First-principles data

Mo3Zn2N (space group P4132, No. 213), (310) surface plane / DFT (r2SCAN) / vacuum work function: 4.5 eV
TaOsB (space group Pnma, No. 62), (111) surface plane / DFT (r2SCAN) / E_surf: 2.6 J/m2
Fe4RhPt4B (space group P1, No. 1) / DFT (r2SCAN) / magnetic moment per atom: 1.4 μ_B/atom
Sr3As2O4F4 (space group P21/c) / hybrid DFT (HSE06) / magnetic moment per atom: 0.0 μ_B/atom
CaHf2N3 (space group P-3m1, No. 164) / r2SCAN+rVV10 / formation energy per atom: -2.0 eV per atom
ordered ScSe0.25S0.75 (space group Cmmm, No. 65) / DFT (r2SCAN) / density: 4.01 g/cm3 / formation energy with respect to competing phases: 32 meV per atom / cohesive energy: 5.48 eV per atom / density of states at the Fermi energy: 0.46 per eV per atom
BaRuIrAs2 (space group I-4m2, No. 119), (001) surface plane, slab: large / BEEF-vdW, on RPBE's structures / BEEF-vdW adsorption energy of CO: -0.54 eV
Tc4Pd3Zn (space group P-6m2, No. 187) / DFT (r2SCAN) / density: 11.28 g/cm3 / formation energy with respect to competing phases: 316 meV per atom / cohesive energy: 4.77 eV per atom / density of states at the Fermi energy: 0.62 per eV per atom
Sr3SbBr3 (space group I4132), (110) surface / DFT (r2SCAN) / E_surf: 0.3 J/m2
Pr2SeS2 (space group I-42d, No. 122) / r2SCAN+rVV10 (remark: 4f levels left out) / calculated electronic band gap: 2.1 eV
monoclinic ZrO2 (space group P21/c), neutral O vacancy / r2SCAN with the RPA's correction / RPA-corrected oxygen vacancy formation energy: 6.60 eV
Rh3BO6 (space group Pnma, No. 62) / DFT (r2SCAN) / incompressibility: 237 GPa
Rh4Pd2Pt (space group R-3m) / DFT-PBEsol / shear modulus: 115 GPa / Young's modulus (Y): 301 GPa
Cu2CdSnPo4 (space group I-42m, No. 121) / r2SCAN+rVV10 / formation energy per atom: 0.0 eV per atom
Nb2FeNiSi2 (space group Pmc21, No. 26), (010) surface plane / DFT (r2SCAN) / vacuum work function: 4.0 eV
K2BaGe4B14N14 (space group P3) / DFT (r2SCAN) / formation energy per atom: -1.2 eV per atom
TaPd3 (space group Pmmn, No. 59), (010) surface plane / DFT (r2SCAN) / vacuum work function: 4.8 eV
Li2MgMn3O8 (space group P4332, No. 212) / hybrid DFT (HSE06) / calculated Eg^dir: 4.00 eV
EuSc4O6 (space group Cmcm, No. 63) / DFT (r2SCAN) / V/N: 12 Å3/atom
BiW2Se4Br3 (space group P312) / hybrid DFT (HSE06) / calculated Eg^dir: 1.79 eV
CuMg12Zn2MoTe16 (space group I-42m, No. 121) / r2SCAN+rVV10 (remark: the magnetic order is undecided) / maximum local moment m_max: 2.22 Bohr magnetons / Js: 0.03 T / magnetic energy difference ΔE = E_other − EFM (lowest-energy other order): 1 meV per magnetic atom
LiLu15Ti7WO40 (space group P1, No. 1) / r2SCANh / formation energy per atom: -3.5 eV per atom
rhombohedral BiAlO3, Na interstitial defect (Na_i) / r2SCAN, against HSE06's band edges / EC − ED: 0.38 eV / defect acceptor level above the valence band edge: 3.76 eV / deepest defect level measured from the nearest band edge: 0.38 eV
Cr2B2P (space group C2/m, No. 12) / DFT (r2SCAN) / maximum local moment m_max: 1.08 Bohr magnetons / Js: 0.00 T / abs(P(EF)): 0.00 % / magnetic energy difference ΔE = E_other − EFM (lowest-energy other order): -10 meV per magnetic atom